Relaxed structures from a DFT study of interstitial W at the Frank partial of vacancy type in Si (Fd-3m)

They can include metastable forms and reference structures, such as a clean host or a free molecule. Learned potentials proposed many of the starting structures, and made any amorphous part.

The defect in the dipole's cell (Si616W, charge +2), relaxed in r2SCAN:
617
Lattice="21.269 -20.057 -2.2998 19.0102 20.057 1.6686 0 0 15.3992" pbc="T T T"
Si 34.036 -6.054 -0.573
Si 34.047 -3.658 -0.588
Si 29.537 -3.282 -0.587
Si 36.279 -2.791 -0.603
Si 31.86 -7.057 -0.545
Si 22.996 -13.389 -0.356
Si 23.024 -11.039 -0.363
Si 29.715 -10.599 -0.445
Si 25.25 -10.174 -0.395
Si 25.276 -7.821 -0.399
Si 20.741 -7.3 -0.359
Si 27.461 -6.841 -0.44
Si 20.729 -4.993 -0.36
Si 27.461 -4.483 -0.43
Si 22.933 -4.223 -0.369
Si 18.605 -1.138 -0.381
Si 18.441 -17.279 -0.317
Si 20.713 -16.525 -0.333
Si 20.741 -14.175 -0.331
Si 16.192 -13.321 -0.286
Si 16.201 -10.957 -0.283
Si 18.485 -10.341 -0.323
Si 18.499 -8.022 -0.335
Si 14.021 -6.882 -0.289
Si 14.034 -4.546 -0.331
Si 16.342 -4.172 -0.348
Si 22.768 -1.943 -0.306
Si 11.763 -9.711 -0.181
Si 11.727 -7.32 -0.155
Si 24.897 -1.15 -0.218
Si 24.623 1.104 -0.179
W 29.191 1.333 -0.22
Si 7.356 -6.048 -0.077
Si 7.389 -3.631 -0.037
Si 9.66 -2.885 -0.044
Si 0.569 0.393 0.033
Si 2.818 -0.38 0.051
Si 7.311 0.441 0.134
Si 9.547 -0.348 0.242
Si 32.913 -2.877 1.339
Si 13.182 -1.367 1.269
Si 33.012 -0.436 1.259
Si 39.704 -0.38 1.32
Si 30.798 0.345 1.319
Si 37.456 0.394 1.307
Si 30.723 -6.333 1.388
Si 30.734 -3.903 1.362
Si 15.461 -1.139 1.424
Si 32.881 3.658 1.39
Si 32.926 6.078 1.433
Si 26.371 -13.258 1.54
Si 26.397 -10.883 1.526
Si 28.579 -9.885 1.487
Si 28.612 -7.497 1.48
Si 24.136 -7.127 1.535
Si 24.146 -4.791 1.545
Si 26.339 -3.817 1.517
Si 15.43 1.127 1.52
Si 30.588 2.966 1.497
Si 28.549 7.377 1.527
Si 28.517 9.766 1.533
Si 21.863 -17.287 1.589
Si 24.121 -16.489 1.577
Si 17.324 -14.123 1.631
Si 24.143 -14.127 1.566
Si 19.601 -13.421 1.599
Si 19.628 -11.08 1.597
Si 21.883 -10.312 1.567
Si 15.117 -10.089 1.649
Si 21.907 -7.976 1.561
Si 15.111 -7.745 1.631
Si 17.402 -7.24 1.593
Si 17.42 -4.942 1.577
Si 19.641 -4.227 1.568
Si 12.966 -3.655 1.593
Si 19.617 -1.921 1.553
Si 26.268 -1.486 1.63
Si 21.763 -1.149 1.608
Si 17.538 1.95 1.588
Si 23.952 4.202 1.634
Si 26.264 4.564 1.632
Si 26.262 6.907 1.604
Si 21.784 8.044 1.647
Si 21.798 10.363 1.648
Si 24.079 10.985 1.616
Si 24.092 13.347 1.628
Si 12.843 -10.634 1.726
Si 21.686 1.153 1.66
Si 17.358 4.229 1.669
Si 12.773 4.419 1.735
Si 19.558 5.009 1.655
Si 19.546 7.316 1.668
Si 14.99 7.807 1.711
Si 15.023 10.167 1.719
Si 17.249 11.044 1.688
Si 17.279 13.396 1.691
Si 19.534 14.188 1.668
Si 19.562 16.538 1.679
Si 21.835 17.294 1.668
Si 8.412 -6.986 1.833
Si 10.659 -6.365 1.795
Si 10.661 -3.945 1.84
Si 28.024 0.196 1.794
Si 23.828 1.935 1.783
Si 12.802 6.797 1.754
Si 10.565 10.594 1.773
Si 3.974 -3.548 1.917
Si 6.245 -2.8 1.906
Si 10.691 3.144 1.932
Si 6.23 3.661 1.938
Si 6.241 6.054 1.912
Si 8.419 7.053 1.878
Si 6.195 -0.387 2.034
Si 3.956 0.409 1.987
Si 3.995 2.801 1.951
Si 10.564 0.679 2.223
Si 29.781 -0.767 3.133
Si 12.606 -0.12 3.137
Si 36.283 -2.792 3.247
Si 36.337 -0.397 3.231
Si 34.109 0.404 3.207
Si 31.864 -7.064 3.311
Si 34.039 -6.056 3.277
Si 34.05 -3.661 3.263
Si 29.612 -3.201 3.308
Si 34.032 2.819 3.3
Si 36.303 3.57 3.282
Si 29.715 -10.601 3.406
Si 27.477 -6.803 3.415
Si 27.507 -4.427 3.429
Si 16.458 -1.9 3.369
Si 14.221 1.583 3.44
Si 29.613 4.046 3.412
Si 29.629 6.442 3.433
Si 31.88 7.035 3.37
Si 18.441 -17.277 3.532
Si 20.714 -16.523 3.517
Si 20.744 -14.173 3.52
Si 22.999 -13.385 3.494
Si 23.029 -11.033 3.487
Si 18.487 -10.337 3.527
Si 25.257 -10.163 3.456
Si 18.505 -8.017 3.514
Si 25.29 -7.805 3.454
Si 20.746 -7.293 3.49
Si 20.741 -4.984 3.487
Si 14.036 -4.544 3.519
Si 16.343 -4.17 3.501
Si 22.945 -4.208 3.473
Si 22.838 -1.922 3.503
Si 18.602 -1.137 3.466
Si 24.973 -1.113 3.535
Si 18.538 1.162 3.517
Si 25.174 7.777 3.536
Si 25.171 10.123 3.53
Si 27.444 10.684 3.476
Si 16.192 -13.318 3.563
Si 16.205 -10.955 3.566
Si 14.022 -6.878 3.561
Si 24.938 1.148 3.649
Si 20.68 1.941 3.573
Si 27.323 3.68 3.563
Si 13.974 3.87 3.635
Si 20.655 4.247 3.572
Si 16.162 4.823 3.605
Si 22.875 4.968 3.566
Si 16.158 7.15 3.627
Si 22.885 7.267 3.567
Si 18.383 7.999 3.599
Si 18.401 10.331 3.606
Si 20.654 11.103 3.579
Si 13.909 13.259 3.647
Si 20.68 13.441 3.587
Si 16.134 14.136 3.62
Si 22.957 14.146 3.562
Si 16.156 16.499 3.62
Si 18.413 17.3 3.608
Si 11.764 -9.707 3.667
Si 11.731 -7.32 3.694
Si 27.24 1.364 3.704
Si 11.665 7.49 3.691
Si 11.703 9.88 3.692
Si 13.881 10.883 3.651
Si 7.356 -6.048 3.775
Si 7.389 -3.631 3.813
Si 9.659 -2.884 3.807
Si 9.56 6.322 3.802
Si 2.82 -0.38 3.902
Si 0.571 0.394 3.885
Si 7.364 2.876 3.866
Si 9.547 3.891 3.851
Si 7.309 0.441 3.984
Si 9.545 -0.348 4.093
Si 30.774 0.361 5.023
Si 13.182 -1.368 5.119
Si 32.996 -0.438 5.104
Si 30.73 -6.346 5.247
Si 30.757 -3.926 5.221
Si 32.923 -2.877 5.19
Si 39.71 -0.38 5.175
Si 37.467 0.396 5.165
Si 32.894 3.66 5.241
Si 28.577 -9.884 5.336
Si 28.615 -7.496 5.33
Si 15.46 -1.138 5.273
Si 30.626 2.919 5.264
Si 32.928 6.081 5.277
Si 21.86 -17.287 5.441
Si 24.119 -16.489 5.427
Si 24.142 -14.126 5.417
Si 19.6 -13.422 5.449
Si 26.37 -13.257 5.39
Si 19.627 -11.083 5.446
Si 26.397 -10.882 5.377
Si 21.88 -10.315 5.417
Si 21.901 -7.983 5.411
Si 17.402 -7.239 5.441
Si 24.128 -7.137 5.385
Si 17.424 -4.941 5.425
Si 24.129 -4.809 5.393
Si 19.645 -4.225 5.413
Si 26.317 -3.859 5.373
Si 12.965 -3.654 5.442
Si 19.644 -1.919 5.384
Si 21.797 -1.15 5.422
Si 15.426 1.127 5.369
Si 17.532 1.952 5.433
Si 28.553 7.381 5.367
Si 28.521 9.762 5.387
Si 17.323 -14.123 5.479
Si 15.114 -10.092 5.497
Si 15.112 -7.747 5.479
Si 26.105 -1.564 5.51
Si 21.738 1.15 5.476
Si 23.894 1.91 5.547
Si 17.358 4.231 5.517
Si 23.951 4.187 5.487
Si 26.249 4.579 5.473
Si 19.558 5.011 5.501
Si 26.267 6.913 5.452
Si 19.545 7.317 5.517
Si 21.782 8.045 5.495
Si 21.798 10.364 5.497
Si 17.249 11.044 5.537
Si 24.078 10.986 5.463
Si 24.092 13.348 5.477
Si 17.279 13.396 5.541
Si 19.534 14.188 5.518
Si 19.562 16.538 5.529
Si 21.835 17.294 5.518
Si 12.84 -10.641 5.573
Si 10.659 -6.365 5.643
Si 12.773 4.42 5.585
Si 12.801 6.798 5.604
Si 14.99 7.807 5.562
Si 15.023 10.166 5.569
Si 10.567 10.59 5.626
Si 8.413 -6.989 5.684
Si 10.661 -3.946 5.689
Si 8.419 7.052 5.729
Si 3.974 -3.547 5.767
Si 6.245 -2.799 5.755
Si 27.729 0.142 5.754
Si 3.954 0.409 5.84
Si 3.994 2.801 5.802
Si 10.692 3.145 5.782
Si 6.23 3.66 5.789
Si 6.241 6.054 5.763
Si 6.194 -0.387 5.886
Si 10.564 0.68 6.072
Si 29.701 -0.673 6.846
Si 12.605 -0.121 6.986
Si 34.098 0.404 7.046
Si 34.04 -6.053 7.129
Si 34.055 -3.658 7.116
Si 29.59 -3.146 7.113
Si 36.285 -2.791 7.1
Si 36.329 -0.397 7.079
Si 34.035 2.819 7.15
Si 36.303 3.57 7.133
Si 31.867 -7.065 7.168
Si 16.471 -1.899 7.211
Si 29.626 3.987 7.224
Si 31.873 7.027 7.216
Si 22.998 -13.385 7.345
Si 23.029 -11.033 7.337
Si 29.715 -10.598 7.257
Si 25.257 -10.161 7.306
Si 25.29 -7.803 7.303
Si 20.738 -7.3 7.339
Si 27.48 -6.8 7.265
Si 20.731 -4.993 7.337
Si 27.513 -4.424 7.274
Si 16.344 -4.169 7.348
Si 22.931 -4.218 7.323
Si 18.619 -1.138 7.301
Si 18.552 1.162 7.348
Si 14.218 1.583 7.288
Si 29.628 6.406 7.259
Si 27.444 10.682 7.326
Si 18.434 -17.279 7.385
Si 20.709 -16.524 7.369
Si 20.742 -14.174 7.37
Si 16.188 -13.322 7.411
Si 16.201 -10.96 7.414
Si 18.483 -10.342 7.376
Si 18.499 -8.023 7.363
Si 14.021 -6.879 7.408
Si 14.037 -4.545 7.367
Si 22.765 -1.937 7.368
Si 24.872 -1.114 7.421
Si 20.696 1.937 7.384
Si 27.32 3.688 7.392
Si 20.65 4.244 7.418
Si 22.865 4.965 7.407
Si 22.887 7.264 7.411
Si 25.173 7.786 7.375
Si 18.383 7.999 7.448
Si 25.17 10.129 7.378
Si 20.654 11.102 7.429
Si 20.68 13.441 7.437
Si 22.956 14.147 7.411
Si 11.763 -9.711 7.513
Si 11.73 -7.323 7.542
Si 24.84 1.151 7.512
Si 13.976 3.869 7.484
Si 16.165 4.822 7.454
Si 16.158 7.149 7.477
Si 11.667 7.489 7.544
Si 11.705 9.879 7.545
Si 18.402 10.331 7.456
Si 13.882 10.883 7.502
Si 13.91 13.26 7.499
Si 16.135 14.135 7.472
Si 16.157 16.498 7.471
Si 18.413 17.3 7.459
Si 7.356 -6.046 7.622
Si 27.118 1.391 7.613
Si 7.389 -3.63 7.663
Si 9.66 -2.884 7.655
Si 0.566 0.394 7.742
Si 7.366 2.877 7.717
Si 9.548 3.892 7.702
Si 9.56 6.322 7.653
Si 2.817 -0.38 7.757
Si 7.311 0.442 7.834
Si 9.548 -0.348 7.943
Si 30.726 0.371 8.816
Si 32.958 -0.43 8.934
Si 30.73 -3.882 9.047
Si 32.91 -2.867 9.032
Si 13.192 -1.369 8.966
Si 39.694 -0.38 9.031
Si 37.44 0.394 9.023
Si 30.719 -6.319 9.086
Si 15.472 -1.139 9.117
Si 30.62 2.907 9.109
Si 32.888 3.656 9.09
Si 32.924 6.075 9.123
Si 26.37 -13.256 9.24
Si 26.398 -10.88 9.226
Si 28.577 -9.881 9.187
Si 28.614 -7.49 9.181
Si 24.123 -7.141 9.233
Si 24.121 -4.814 9.24
Si 26.309 -3.867 9.214
Si 19.613 -1.924 9.245
Si 15.433 1.127 9.21
Si 28.556 7.354 9.206
Si 28.525 9.745 9.231
Si 21.861 -17.287 9.289
Si 24.12 -16.488 9.277
Si 17.317 -14.128 9.328
Si 24.143 -14.126 9.266
Si 19.595 -13.426 9.299
Si 19.623 -11.086 9.295
Si 21.877 -10.319 9.266
Si 15.11 -10.097 9.346
Si 21.897 -7.986 9.26
Si 15.106 -7.752 9.328
Si 17.397 -7.244 9.29
Si 17.417 -4.945 9.274
Si 19.636 -4.23 9.263
Si 12.967 -3.654 9.29
Si 21.756 -1.15 9.29
Si 21.673 1.149 9.326
Si 17.541 1.949 9.269
Si 23.938 4.195 9.332
Si 26.237 4.595 9.296
Si 26.261 6.924 9.291
Si 21.784 8.042 9.341
Si 21.798 10.361 9.346
Si 24.077 10.99 9.309
Si 24.091 13.35 9.326
Si 12.835 -10.647 9.42
Si 26.068 -1.578 9.354
Si 23.807 1.925 9.396
Si 17.36 4.228 9.367
Si 12.775 4.417 9.435
Si 19.56 5.008 9.35
Si 19.546 7.315 9.365
Si 14.992 7.806 9.412
Si 15.024 10.166 9.42
Si 17.25 11.044 9.388
Si 17.28 13.396 9.392
Si 19.534 14.189 9.369
Si 19.561 16.539 9.381
Si 21.834 17.294 9.369
Si 8.413 -6.989 9.53
Si 10.66 -6.365 9.49
Si 10.662 -3.945 9.537
Si 12.804 6.795 9.454
Si 10.568 10.589 9.48
Si 3.975 -3.549 9.617
Si 6.245 -2.799 9.605
Si 27.683 0.129 9.568
Si 10.694 3.143 9.631
Si 6.23 3.661 9.639
Si 6.241 6.055 9.613
Si 8.419 7.054 9.579
Si 6.196 -0.387 9.735
Si 3.957 0.409 9.69
Si 3.995 2.802 9.651
Si 10.569 0.678 9.922
Si 29.666 -0.639 10.67
Si 12.614 -0.12 10.834
Si 36.273 -2.792 10.95
Si 36.283 -0.398 10.937
Si 34.026 0.398 10.909
Si 31.864 -7.065 11
Si 34.035 -6.05 10.975
Si 34.039 -3.653 10.962
Si 29.576 -3.124 10.96
Si 34.016 2.813 11.004
Si 36.292 3.565 10.986
Si 29.716 -10.603 11.102
Si 27.477 -6.794 11.115
Si 27.506 -4.413 11.12
Si 16.461 -1.901 11.068
Si 14.233 1.583 11.137
Si 29.614 3.961 11.088
Si 29.628 6.39 11.111
Si 31.871 7.019 11.063
Si 18.436 -17.279 11.232
Si 20.711 -16.524 11.217
Si 20.742 -14.174 11.218
Si 22.998 -13.385 11.194
Si 23.028 -11.033 11.186
Si 18.48 -10.346 11.226
Si 25.256 -10.16 11.156
Si 18.494 -8.026 11.213
Si 25.288 -7.8 11.151
Si 20.735 -7.303 11.188
Si 20.724 -4.996 11.186
Si 14.034 -4.547 11.218
Si 16.341 -4.172 11.199
Si 22.925 -4.221 11.173
Si 22.748 -1.942 11.225
Si 18.607 -1.14 11.165
Si 18.525 1.161 11.203
Si 20.661 1.94 11.241
Si 27.302 3.71 11.209
Si 25.17 7.793 11.219
Si 25.168 10.135 11.226
Si 27.445 10.679 11.166
Si 16.185 -13.328 11.262
Si 16.196 -10.964 11.263
Si 14.021 -6.883 11.258
Si 24.856 -1.116 11.272
Si 24.769 1.148 11.334
Si 27.029 1.429 11.35
Si 13.977 3.867 11.334
Si 20.651 4.246 11.272
Si 16.165 4.82 11.303
Si 22.872 4.967 11.264
Si 16.161 7.147 11.327
Si 22.884 7.267 11.263
Si 18.386 7.997 11.298
Si 18.403 10.33 11.306
Si 20.655 11.102 11.278
Si 13.911 13.261 11.349
Si 20.681 13.44 11.287
Si 16.135 14.136 11.322
Si 22.957 14.145 11.261
Si 16.155 16.5 11.324
Si 18.411 17.3 11.311
Si 11.763 -9.713 11.361
Si 11.728 -7.322 11.391
Si 11.669 7.485 11.392
Si 11.708 9.872 11.393
Si 13.883 10.883 11.352
Si 7.357 -6.048 11.471
Si 7.389 -3.632 11.512
Si 9.66 -2.885 11.505
Si 9.549 3.89 11.55
Si 9.561 6.32 11.501
Si 2.819 -0.38 11.603
Si 0.57 0.394 11.587
Si 7.366 2.876 11.566
Si 7.312 0.441 11.683
Si 9.549 -0.348 11.792
Si 30.625 0.329 12.726
Si 13.184 -1.367 12.818
Si 32.903 -0.437 12.83
Si 30.722 -6.339 12.923
Si 30.728 -3.913 12.877
Si 32.899 -2.878 12.891
Si 39.698 -0.381 12.87
Si 37.446 0.394 12.856
Si 28.579 -9.889 13.031
Si 28.613 -7.502 13.023
Si 15.463 -1.14 12.973
Si 30.603 2.926 13.012
Si 32.884 3.647 12.957
Si 32.916 6.071 12.975
Si 28.552 7.366 13.042
Si 21.862 -17.287 13.137
Si 24.12 -16.489 13.125
Si 24.142 -14.127 13.115
Si 19.598 -13.424 13.148
Si 26.37 -13.259 13.088
Si 19.624 -11.084 13.145
Si 26.397 -10.884 13.074
Si 21.879 -10.316 13.115
Si 21.898 -7.982 13.109
Si 17.397 -7.247 13.142
Si 24.125 -7.134 13.082
Si 17.415 -4.946 13.125
Si 24.122 -4.802 13.091
Si 19.637 -4.231 13.116
Si 26.311 -3.841 13.061
Si 12.967 -3.655 13.141
Si 19.619 -1.923 13.103
Si 15.434 1.126 13.071
Si 17.542 1.949 13.136
Si 26.259 4.611 13.131
Si 26.256 6.943 13.139
Si 28.519 9.759 13.078
Si 17.32 -14.125 13.179
Si 15.111 -10.1 13.197
Si 15.103 -7.752 13.179
Si 26.041 -1.544 13.225
Si 21.767 -1.151 13.157
Si 21.65 1.152 13.176
Si 23.783 1.93 13.238
Si 17.358 4.228 13.218
Si 23.953 4.201 13.193
Si 19.557 5.008 13.202
Si 19.546 7.315 13.218
Si 21.785 8.044 13.193
Si 21.798 10.363 13.197
Si 17.251 11.043 13.238
Si 24.079 10.986 13.163
Si 24.092 13.347 13.178
Si 17.28 13.395 13.242
Si 19.534 14.188 13.218
Si 19.562 16.538 13.23
Si 21.835 17.293 13.219
Si 12.829 -10.641 13.273
Si 10.66 -6.367 13.341
Si 27.62 0.23 13.265
Si 12.775 4.416 13.285
Si 12.803 6.795 13.305
Si 14.992 7.805 13.261
Si 15.024 10.165 13.269
Si 10.567 10.589 13.32
Si 8.411 -6.987 13.381
Si 10.661 -3.946 13.388
Si 8.42 7.051 13.427
Si 3.975 -3.549 13.467
Si 6.246 -2.8 13.454
Si 3.958 0.409 13.538
Si 3.995 2.801 13.5
Si 10.692 3.144 13.481
Si 6.23 3.66 13.487
Si 6.241 6.053 13.461
Si 6.197 -0.387 13.583
Si 10.565 0.679 13.772
Si 29.439 -0.921 14.309
Si 12.608 -0.12 14.686
Si 34.076 0.404 14.738
Si 36.315 -0.398 14.772
Si 36.301 3.568 14.836
Si 16.458 -1.9 14.919
Si 34.029 2.815 14.858
Si 29.681 4.03 14.943
Si 31.879 7.02 14.92
Si 14.225 1.583 14.99
Si 29.613 6.463 14.971
Si 27.444 10.682 15.02
Si 18.543 1.163 15.067
Si 26.817 1.501 15.094
Si 20.687 1.941 15.118
Si 27.327 3.758 15.058
Si 20.649 4.247 15.123
Si 22.868 4.97 15.114
Si 22.885 7.27 15.115
Si 25.176 7.781 15.084
Si 18.385 7.998 15.149
Si 25.169 10.127 15.081
Si 20.655 11.102 15.129
Si 20.681 13.441 15.137
Si 22.957 14.145 15.112
Si 13.976 3.868 15.185
Si 16.164 4.821 15.155
Si 16.16 7.148 15.177
Si 11.666 7.489 15.241
Si 11.704 9.88 15.241
Si 18.402 10.33 15.156
Si 13.881 10.884 15.2
Si 13.907 13.262 15.196
Si 16.133 14.136 15.17
Si 16.153 16.499 15.169
Si 18.411 17.3 15.158
Si 7.366 2.876 15.415
Si 9.548 3.891 15.4
Si 9.56 6.322 15.351
